Computed values

HSE06 gives interstitial O complexed with interstitial N (Oᵢ–Nᵢ) in 4H-SiC (P6₃mc, No. 186) (most stable geometry for each charge state) (remark: not checked against measurements) a charge-state transition level (1-/1+) referenced to the VBM of 1.63 eV, a rate of change with pressure of E_T − E_V for the (+1/-1) level of -2 meV/GPa and a d[E_C − ε(+1/-1)]/dP of 4 meV/GPa.
r2SCAN with HSE06 band edges gives B on O's site in alpha-Al2O3 (R-3c) (remark: an unsure finite-size correction; the host's gap may be too narrow) a charge-state transition level (3+/5+) referenced to the VBM of 2.27 eV, a charge-state transition level (3+/5+) under the CBM of 5.84 eV, a charge-state transition level (2+/3+) referenced to the VBM of 3.50 eV, a charge-state transition level (2+/3+) under the CBM of 4.61 eV, a charge-state transition level (3-/2-) referenced to the VBM of 7.79 eV and a charge-state transition level (3-/2-) under the CBM of 0.32 eV.